First-principles data

| crystal | symmetry | system | method | mean isomer shift against InSb [mm/s] |
|---|---|---|---|---|
| ytterbium manganese antimonide (YbMnSb$_{2}$) | P4/nmm | 121Sb Mössbauer spectrum | r2SCAN meta-GGA | 0.15 |
| niobium iron ruthenium antimonide (Nb$_{2}$FeRuSb$_{2}$) | Pm | 121Sb Mössbauer spectrum | r2SCAN meta-GGA | 2.99 |
| lanthanum titanium antimonide (LaTiSb$_{2}$) | P4/nmm | 121Sb Mössbauer spectrum | r²SCAN+rVV10 | 0.42 |
| RbMg2Cd2Sb3 | Pmmm | 121Sb Mössbauer spectrum | r²SCAN+rVV10 | 0.39 |
| rubidium potassium silver antimonide (Rb$_{3}$KAg$_{2}$Sb$_{2}$) | Pm | 121Sb Mössbauer spectrum | r²SCAN+rVV10 | 1.08 |
| lanthanum antimonide (La$_{2}$Sb$_{5}$) | P2$_{1}$/m | 121Sb Mössbauer spectrum | r²SCAN+rVV10 | -0.91 |
| lanthanum palladium antimonide (La$_{3}$Pd$_{2}$Sb$_{4}$) | C2/m | 121Sb Mössbauer spectrum | r²SCAN+rVV10 | 0.62 |
| lanthanum rhodium antimonide (LaRhSb$_{2}$) | P4/nmm | 121Sb Mössbauer spectrum | r²SCAN+rVV10 | 0.16 |
| MnRuSb6 | C2/m | 121Sb Mössbauer spectrum | r²SCAN+rVV10 | -0.57 |
| Sb$_{2}$S$_{3}$O$_{12}$ | P2$_{1}$/c | 121Sb Mössbauer spectrum | r2SCAN meta-GGA | -9.05 |
| zirconium titanium antimonide (ZrTiSb$_{2}$) | P2$_{1}$ | 121Sb Mössbauer spectrum | r2SCAN meta-GGA | 0.79 |
| Ba2CuMgSb2F14 | P-1 | 121Sb Mössbauer spectrum | r2SCAN meta-GGA | -8.99 |